DFT results

MnNi3 [Pmmn, No. 59] | DFT (r2SCAN) | ε1 at 633 nm: -6.0 | dielectric loss factor ε″ at 633 nm wavelength: 23
Ba3AgAl4 [Pmmn] | DFT (r2SCAN) | ε1 at 633 nm: 0.62 | dielectric loss factor ε″ at 633 nm wavelength: 17
HfTa2N4 [Cmcm, No. 63] | DFT (r2SCAN) | ε1 at 633 nm: 0.76 | dielectric loss factor ε″ at 633 nm wavelength: 7.7
Sn5TeSe4 [C2/m, No. 12] | r2SCAN+rVV10 | ε1 at 633 nm: 9.6 | dielectric loss factor ε″ at 633 nm wavelength: 47
Zr3RuAl3Si2 [P-62m, No. 189] | DFT (r2SCAN) | ε1 at 633 nm: 6.0 | dielectric loss factor ε″ at 633 nm wavelength: 21
Pd4Cu3Ga2 [P-3m1, No. 164] | DFT (r2SCAN) | ε1 at 633 nm: -9.5 | dielectric loss factor ε″ at 633 nm wavelength: 11
Ti4Cu3Au [P4mm, No. 99] | DFT (r2SCAN) | ε1 at 633 nm: 3.1 | dielectric loss factor ε″ at 633 nm wavelength: 34
Ru2SbTe3 [Pm, No. 6] | DFT (r2SCAN) | ε1 at 633 nm: 18 | dielectric loss factor ε″ at 633 nm wavelength: 15
Mg3Ni2Ir3B [P-62m, No. 189] | DFT (r2SCAN) | ε1 at 633 nm: -0.16 | dielectric loss factor ε″ at 633 nm wavelength: 21
Sr2AgSb [Amm2, No. 38] | r2SCAN+rVV10 | ε1 at 633 nm: 3.0 | dielectric loss factor ε″ at 633 nm wavelength: 14
Ta3GaC [Cmcm, No. 63] | DFT (r2SCAN) | ε1 at 633 nm: 2.6 | dielectric loss factor ε″ at 633 nm wavelength: 23
Hf5Sb [C2/m, No. 12] | DFT (r2SCAN) | ε1 at 633 nm: 0.91 | dielectric loss factor ε″ at 633 nm wavelength: 22
ZnAlB [P3m1] | DFT (r2SCAN) | ε1 at 633 nm: -20 | dielectric loss factor ε″ at 633 nm wavelength: 35
Ir2PdSn4 [R-3m, No. 166] | DFT (r2SCAN) | ε1 at 633 nm: -1.9 | dielectric loss factor ε″ at 633 nm wavelength: 15
Y2RhAgGa4 [Amm2] | DFT (r2SCAN) | ε1 at 633 nm: -0.62 | dielectric loss factor ε″ at 633 nm wavelength: 20
La6InGa [P4/mmm, No. 123] | DFT (r2SCAN) | ε1 at 633 nm: -12 | dielectric loss factor ε″ at 633 nm wavelength: 29
La4SnSb2 [I-42d, No. 122] | r2SCAN+rVV10 | ε1 at 633 nm: 5.9 | dielectric loss factor ε″ at 633 nm wavelength: 8.4
Sc4AsS2 [Cmcm, No. 63] | DFT (r2SCAN) | ε1 at 633 nm: -0.20 | dielectric loss factor ε″ at 633 nm wavelength: 12
Sr2RuRhSi2 [P-4m2, No. 115] | DFT (r2SCAN) | ε1 at 633 nm: -0.26 | dielectric loss factor ε″ at 633 nm wavelength: 9.8
cubic quadruple perovskite PbMn7O12 | r2SCAN+U | ε1 at 633 nm: 3.6 | dielectric loss factor ε″ at 633 nm wavelength: 3.6
Zr4CS5 [C2/m, No. 12] | DFT (r2SCAN) | ε1 at 633 nm: 11 | dielectric loss factor ε″ at 633 nm wavelength: 14
Th6AsSe2S3 [C2/m, No. 12] | DFT (r2SCAN) | ε1 at 633 nm: -8.5 | dielectric loss factor ε″ at 633 nm wavelength: 5.6
La2YCo2B2N3 [I4/mmm, No. 139] | DFT (r2SCAN) | ε1 at 633 nm: 7.4 | dielectric loss factor ε″ at 633 nm wavelength: 12
GaHf5S8 [C2/m] | DFT (r2SCAN) | ε1 at 633 nm: 1.7 | dielectric loss factor ε″ at 633 nm wavelength: 4.4
SrLa4In5 [P4/mmm, No. 123] | DFT (r2SCAN) | ε1 at 633 nm: -4.9 | dielectric loss factor ε″ at 633 nm wavelength: 22
Sr2Pt4ZnSi3 [P-4m2, No. 115] | DFT (r2SCAN) | ε1 at 633 nm: -7.1 | dielectric loss factor ε″ at 633 nm wavelength: 13
Y2Pt3AuAl4 [P-4m2, No. 115] | DFT (r2SCAN) | ε1 at 633 nm: -9.3 | dielectric loss factor ε″ at 633 nm wavelength: 14
Sc3Au2Zn [P4/mmm, No. 123] | DFT (r2SCAN) | ε1 at 633 nm: -2.3 | dielectric loss factor ε″ at 633 nm wavelength: 9.2
CaNiSb [Pnma, No. 62] | DFT (r2SCAN) | ε1 at 633 nm: 9.1 | dielectric loss factor ε″ at 633 nm wavelength: 8.4
LaMg2Au2Ge2 [R-3m, No. 166] | DFT (r2SCAN) | ε1 at 633 nm: 7.5 | dielectric loss factor ε″ at 633 nm wavelength: 19
Rh2Zn6Ga [C2/m, No. 12] | DFT (r2SCAN) | ε1 at 633 nm: 1.4 | dielectric loss factor ε″ at 633 nm wavelength: 16
Y6Mg5Sb [Cmmm, No. 65] | DFT (r2SCAN) | ε1 at 633 nm: -4.4 | dielectric loss factor ε″ at 633 nm wavelength: 20